Simulation summary

Task: estimate the HSE06 result for the (001) surface of BaIrAs2 (Cmcm) (4.5 Å film).
Answer: density of states within about 0.2 eV of the Fermi level 0.393 states/eV per atom

Task: estimate the LDA result for As substituting for S (As(S)) (next to 2 Hf and 1 Sn) in SnHfS₄ (C2/m, No. 12) (1 in every 24 substituted) (remark: doubtful: it includes the strain energy of another functional's geometry).
Answer: substitution energy 2.66 eV

Q: What does r2SCAN give for HfRh6Ge3P (P-6m2)?
A: The lattice constant a is 7.038 Å and the lattice constant c is 3.758 Å.

Q: What does r2SCAN give for the (112̄0) face of In₄Ag₂RhBa (R3̄m, No. 166) (9.2 Å thin film)?
A: The work function is 3.66 eV.

Task: estimate the PBEsol result for the (010) surface of YbPtGe (Pnma) (6.5 Å film).
Answer: density of states within about 0.2 eV of the Fermi level 2.239 states/eV per atom

Task: estimate the r2SCAN result for a neutral Mn-on-Pd antisite defect (Mn(Pd)) (site 1 of 5) in Pd₁₄MnW (P4/mmm, No. 123) (32-atom supercell, referenced to the pure elements).
Answer: formation energy -1.42 eV

Task: estimate the HSE06 result for Cs₂N₃Br (P4/mbm, No. 127).
Answer: formation energy -0.69 eV per atom

Task: estimate the r2SCAN result for Ga substituting for Sn (Ga(Sn)) in CaLa₂CSn (P2/m, No. 10) (1 in every 6 substituted).
Answer: lattice constant a 5.046 Å, lattice constant b 5.189 Å, lattice constant c 5.202 Å, mean distance from the doped site to its 12 nearest neighbours 3.617 Å and change in volume per atom -0.625 %